r2SCAN meta-GGA predicts that tetragonal Ca<sub>2</sub>RhCuN (space group P4/mmm, no. 123) has a ρλ along the c-axis of 6.661 10⁻¹⁶ Ω m².
r2SCAN meta-GGA gives trigonal Ru<sub>2</sub>CoAl<sub>3</sub> (space group P-3m1, no. 164) a ρλ along the c-axis of 9.022 10⁻¹⁶ Ω m².
r2SCAN meta-GGA gives trigonal ZrVN (space group P3m1, no. 156) a ρλ along the c-axis of 19.48 10⁻¹⁶ Ω m².
GGA-PBEsol gives CdLaZnIn2 (space group I-4m2) a ρλ along the c-axis of 22.62 10⁻¹⁶ Ω m².
r2SCAN meta-GGA predicts that trigonal Sc<sub>2</sub>TiN<sub>3</sub> (space group P-3m1, no. 164) (cell parameters taken from Sc<sub>2</sub>HfN<sub>3</sub>) has a ρλ along the c-axis of 35.31 10⁻¹⁶ Ω m².
r2SCAN meta-GGA gives Y2IrCuC (space group P4/mmm) (on the lattice of Y2IrAuC) a ρλ along the c-axis of 17.67 10⁻¹⁶ Ω m².
r2SCAN meta-GGA gives tetragonal SrAuGa<sub>3</sub> (space group I4mm, no. 107) a ρλ along the c-axis of 17.44 10⁻¹⁶ Ω m².
r2SCAN meta-GGA predicts that tetragonal BaAu<sub>2</sub>BAs (space group I4mm, no. 107) has a ρλ along the c-axis of 123.7 10⁻¹⁶ Ω m².